Computed values

HSE06 run on Ti-Cr-Al compound TiCrAl6 (P4/mmm, no. 123) finished: density of electronic states g(E) within roughly 0.4 eV on either side of the Fermi level = 0.274 states/eV per atom, electron spin polarization in an energy window around EF = -29.35 %, max. atomic spin moment ms = 3.172 Bohr magnetons
r2SCAN+D3(BJ) run on tin zinc oxide (Sn7ZnO8) (Amm2, no. 38), Pb_Sn defect (site 2 of 5), 1 of 14 replaced finished: substitutional energy = 0.24 eV
r2SCAN run on Ag9BS6 (P1, no. 1), neutral B_S defect (site 3 of 6), 32-atom host supercell, chemical potentials taken from the elemental phases finished: formation enthalpy = 3.09 eV
HSE12 run on Sc2HfRu3 (P4/mmm), (101) surface, 9.1 Å film (remark: doubtful: it includes the strain energy of another functional's geometry) finished: specific surface energy = 2.54 J m-2
PBEsol run on Mg-Mn-Zn compound MgMnZn6 (Amm2, no. 38), (010) surface plane, 12.4 Å slab finished: net magnetization = 0.32 μB/atom
PBEsol run on Zr2O (P42/mnm) finished: average volume per atom = 15.6 Å3/atom
r2SCAN+D4 run on sodium bismuthide (P-3c1, no. 165), (10-11) surface plane, 10.3 Å slab finished: valence band maximum below the vacuum level = 3.27 eV
PBEsol run on SrMgHfPt2 (I-4m2) finished: density of electronic states g(E) within roughly 0.4 eV on either side of the Fermi level = 0.676 states/eV per atom